First-principles data

BaPtGa (P4/nmm, No. 129) / rev-vdW-DF2 / average DOS within approximately ±0.2 eV of the Fermi level 0.727 states/eV per atom
V2FeGa (Ama2, No. 40), (1 1 0) surface plane, 5.6 Å film / PBEsol (remark: doubtful) / average DOS within approximately ±0.2 eV of the Fermi level 1.035 states/eV per atom / spin polarisation of the electronic states near the Fermi level -4.93 % / largest local spin magnetic moment μ_spin 1.538 Bohr magnetons
SnAsSe3 (P63mc) / LDA / average DOS within approximately ±0.2 eV of the Fermi level 0.516 states/eV per atom
δ-Al3Ni2, (11-20) surface plane, 4.0 Å film / HSE06 / average DOS within approximately ±0.2 eV of the Fermi level 0.487 states/eV per atom
Ba3Au (R-3m, No. 166), (11-20) surface plane, 13.8 Å film / PBEsol / average DOS within approximately ±0.2 eV of the Fermi level 1.238 states/eV per atom
AuAg (Pmma) / rev-vdW-DF2 / average DOS within approximately ±0.2 eV of the Fermi level 0.279 states/eV per atom / mean carrier speed at the Fermi energy 11.89 10⁵ m/s
HfTaSi (P4/nmm), (100) surface, 9.5 Å film / rev-vdW-DF2 / average DOS within approximately ±0.2 eV of the Fermi level 0.824 states/eV per atom
V2IrC (P63/mmc, No. 194), (11-20) surface plane, 7.1 Å film / vdW-DF-C09 / average DOS within approximately ±0.2 eV of the Fermi level 0.801 states/eV per atom
Rh4Ni (I4/mmm, No. 139), (1 0 1) surface plane, 7.9 Å film / PBEsol / average DOS within approximately ±0.2 eV of the Fermi level 1.835 states/eV per atom
CeSb (Fm-3m, No. 225) / optPBE-vdW / average DOS within approximately ±0.2 eV of the Fermi level 3.113 states/eV per atom / mean carrier speed at the Fermi energy 0.717 10⁵ m/s / spin polarisation of the electronic states near the Fermi level 87.41 % / largest local spin magnetic moment μ_spin 0.770 Bohr magnetons [measured: ordered moment 2.06 μB (NaCl structure, for Ce)]
Bi2AsTe (R-3m, No. 166), (10-10) surface plane, 5.2 Å film / LDA (remark: doubtful) / average DOS within approximately ±0.2 eV of the Fermi level 0.291 states/eV per atom
Nb3Ni2 (I4/mmm, No. 139), (1 1 0) surface plane, 9.0 Å film / PBEsol / average DOS within approximately ±0.2 eV of the Fermi level 1.154 states/eV per atom
YNiSiN, slab model of the (100) surface, about 7 Å thick (on the ordered crystal's own axes), with Fe for the outermost Ni / HSE06 / average DOS within approximately ±0.2 eV of the Fermi level 0.135 states/eV per atom / spin polarisation of the electronic states near the Fermi level 98.88 % / largest local spin magnetic moment μ_spin 2.812 Bohr magnetons
TiPt2Zn2 (C2/m, No. 12) / PBEsol / average DOS within approximately ±0.2 eV of the Fermi level 0.557 states/eV per atom / VRH shear modulus G 48.73 GPa / Young's modulus (Voigt–Reuss–Hill average) 134.4 GPa / Voigt-Reuss-Hill Poisson ratio ν_VRH 0.379 / aggregate compressional wave velocity VP 4.366 km s⁻¹ / aggregate shear-wave velocity VS 1.927 km s⁻¹
NpAsS (P4/nmm, No. 129), (1 0 0) surface plane, 3.8 Å film / PBEsol+D3(BJ) / average DOS within approximately ±0.2 eV of the Fermi level 2.582 states/eV per atom / spin polarisation of the electronic states near the Fermi level 96.42 % / largest local spin magnetic moment μ_spin 3.321 Bohr magnetons
Hf2Co3Si4 (P21/c, No. 14), (0 0 1) surface plane, 9.6 Å film / PBEsol / average DOS within approximately ±0.2 eV of the Fermi level 0.670 states/eV per atom
Pt2Sn (I4/mmm, No. 139), (1 0 0) surface plane, 9.8 Å film / HSEsol / average DOS within approximately ±0.2 eV of the Fermi level 0.330 states/eV per atom
Zr2WVC4 (R3m), (11-20) surface, 4.7 Å film / r2SCAN / average DOS within approximately ±0.2 eV of the Fermi level 0.416 states/eV per atom
Sr2MgZn, slab model of the (110) surface, about 14 Å thick (on the ordered crystal's own axes), with Hg for the outermost Zn / vdW-DF3-opt1 / average DOS within approximately ±0.2 eV of the Fermi level 0.827 states/eV per atom
TiNbAlN (P-6m2), (11-20) surface, 7.5 Å film / r2SCAN+SOC / average DOS within approximately ±0.2 eV of the Fermi level 0.642 states/eV per atom
Sr5AgZn4 (P4/mmm, No. 123), (1 0 1) surface plane, 14.9 Å film / HSE06 / average DOS within approximately ±0.2 eV of the Fermi level 0.623 states/eV per atom
Nb2WMo2S10 (Cm, No. 8), ultrathin sheet, 2 layers / r2SCAN+D3(BJ)-ATM / average DOS within approximately ±0.2 eV of the Fermi level 0.325 states/eV per atom
Fe4Pd4Ni (I4/mmm), (001) surface, 3.6 Å film / HSE06 (remark: doubtful: the run may have ended in a false, metastable or unconverged electronic or spin state) / average DOS within approximately ±0.2 eV of the Fermi level 0.240 states/eV per atom / spin polarisation of the electronic states near the Fermi level -27.79 %
HfCoGe (Pnma), (100) surface, 6.4 Å film / PBEsol / average DOS within approximately ±0.2 eV of the Fermi level 0.736 states/eV per atom
CaMgPt2Al2 (P-3m1), (10-10) surface, 7.6 Å film / MS-B86bl / average DOS within approximately ±0.2 eV of the Fermi level 0.433 states/eV per atom
MgYSc2Zn4 (R-3m, No. 166), (10-10) surface plane, 6.8 Å film / r2SCAN / average DOS within approximately ±0.2 eV of the Fermi level 0.784 states/eV per atom
Zr2Ta2WC5 (C2/m, No. 12), (1 0 0) surface plane, 13.8 Å film / PBEsol / average DOS within approximately ±0.2 eV of the Fermi level 0.316 states/eV per atom
BaPtPdAl2 (Cmme, No. 67), (1 1 0) surface plane, 8.9 Å film / v2-sregTM / average DOS within approximately ±0.2 eV of the Fermi level 0.520 states/eV per atom
Si4C3Sn (R3m, No. 160) / r2SCAN / average DOS within approximately ±0.2 eV of the Fermi level 0.112 states/eV per atom
RuCo2Al (Fm-3m, No. 225), (1 1 0) surface plane, 4.1 Å film / r2SCAN / average DOS within approximately ±0.2 eV of the Fermi level 0.775 states/eV per atom / spin polarisation of the electronic states near the Fermi level -34.11 % / largest local spin magnetic moment μ_spin 1.916 Bohr magnetons
PdAuAgIn (I-4m2, No. 119) / rVV10 / average DOS within approximately ±0.2 eV of the Fermi level 0.382 states/eV per atom / mean carrier speed at the Fermi energy 9.553 10⁵ m/s
ZrTiAg (P4/nmm), (101) surface, 9.7 Å film / LDA / average DOS within approximately ±0.2 eV of the Fermi level 1.320 states/eV per atom